Simulation summary

| formula | space group | theory | remark | net magnetization [μB/atom] |
|---|---|---|---|---|
| Hf2CrN | P63/mmc | r²SCAN | not the ground state | 0.63 |